DFT results

crystal, space group, system, method, ionization potential (IP) [eV]
ordered Ga₀.₂₅Al₀.₇₅P₀.₅As₀.₅, P3m1, "(11-20) surface, 7.9 Å slab", r2SCAN, 5.80
KZn4P3, R-3m, "(11-20) surface, 4.0 Å film", LDA, 4.38
Ti₂TaO₆, P4₂/mnm, "(001) surface, 8.9 Å slab", r2SCAN, 3.87
Ge₂PtS₂Te₂, C2/m, "two-dimensional (2D) nanosheet, thickness 1 layer", HSE06+D3, 6.23
Mg₂CaS₃, Immm, "(010) surface, 8.1 Å slab", PBEsol, 5.24
MgK₂H₄, I4/mmm, "(001) surface, 6.7 Å slab", PBEsol+D3(BJ), 3.41
ScAsS, P4/nmm, "(100) surface, 10.9 Å film", HSE06, 5.17
Na₂H₆PtO₆, P-3, "two-dimensional (2D) nanosheet, 2 ML", r2SCAN+D3(BJ), 5.00
ordered Cd₀.₂Zn₀.₈Te, Cm, "(010) surface, 6.5 Å slab", sX-LDA, 5.86
SrZn2F6, P-31m, "(11-20) surface, 8.0 Å film", optB88-vdW, 8.08
ordered MgSn₀.₅Si₀.₅As₂, I-4, "(100) surface, 9.0 Å slab", LDA, 4.86
chalcopyrite CuGaTe2, I-42d, "(110) surface, 6.4 Å film", PBEsol, 4.95
YLuO3, R3c, "(11-20) surface, 11.4 Å film", r2SCAN, 5.76
MgBeZnTe3, P3m1, "(11-20) surface, 4.2 Å film", MS0, 5.95
Sn₄AuRb₃, Pmmn, "(001) surface, 13.1 Å slab", PBEsol, 3.06
Tl2PtCl6, Fm-3m, "(111) surface, 22.4 Å film", HSE12s, 7.79